First-principles data

Q: What does DD-PBE0 on HSE06 geometries give for the O–Hf complex (ON–HfAl) in wurtzite aluminum nitride (charge +1, spin 1/2, about C1 symmetry)?
A: The net spin magnetization summed over all Al sites is 0.32 electrons, the net spin magnetization summed over all Hf sites is 0.34 electrons, the net spin magnetization summed over all N sites is 0.24 electrons and the net spin magnetization summed over all O sites is 0.09 electrons.

Task: estimate the r2SCAN on HSE06 geometries result for Hf on Al's site next to interstitial H in theta-Al2O3 (space group C2/m) (charge -1, spin 1/2, on the Al site with 6 O at a mean 1.93 Å, about Cs symmetry).
Answer: net spin magnetization summed over all Al sites 0.24 electrons, net spin magnetization summed over all H sites 0.10 electrons, net spin magnetization summed over all Hf sites 0.35 electrons and net spin magnetization summed over all O sites 0.30 electrons